S_N-C_B in cubic BN (charge +1, spin 1/2, about C3v symmetry, nucleus: N with 4 B at 1.54 to 1.56 Å, 3.68 Å from the atom with the most spin, mean of 3 alike) was studied in hybrid DFT (HSE06), where its ¹⁴N Fermi contact hyperfine constant equals 5.21 MHz, its dipolar hyperfine coupling T of ¹⁴N (A∥ = A_iso + 2T) equals 0.26 MHz, its ¹⁴N nuclear quadrupole coupling constant equals -0.14 MHz, its EFG asymmetry (Vxx − Vyy)/Vzz equals 0.76, its integrated spin magnetization in the atom's Voronoi volume equals 0.005 electrons and its spin-up minus spin-down s occupation in the atom's PAW sphere equals 0.002 electrons. Within G0W0@ωB97X-D3(BJ)//ωB97X-D3(BJ), gaseous Ru(CO)3(thf) (name: tricarbonyl(tetrahydrofuran)ruthenium) (remark: not checked against measurements) is found to have a binding energy of occupied level 19, counted from the highest, with levels of like energy grouped of 18.0 eV, a binding energy of occupied level 20, counted from the highest, with levels of like energy grouped of 18.1 eV, a binding energy of occupied level 21, counted from the highest, with levels of like energy grouped of 18.4 eV, a binding energy of occupied level 22, counted from the highest, with levels of like energy grouped of 20.8 eV, a binding energy of occupied level 23, counted from the highest, with levels of like energy grouped of 20.8 eV and a binding energy of occupied level 24, counted from the highest, with levels of like energy grouped of 24.8 eV.